{"formula": "cubic diamond (C)", "case": "complex formed by Al on a lattice site and Sn on a lattice site, charge 0, spin 1/2, about Cs symmetry, nucleus: C with 2 C at 1.45 Å, 1 Al at 1.76 Å and 1 Sn at 2.13 Å, with the most spin", "xc": "HSE06 hybrid DFT", "¹³C hyperfine A-tensor eigenvalue closest to zero [MHz]": 84.5, "A(¹³C) principal value (second largest in magnitude) [MHz]": 86.4, "principal ¹³C hyperfine coupling constant of largest magnitude [MHz]": 222, "core spin-polarisation contribution to the ¹³C Fermi contact term [MHz]": -52.8}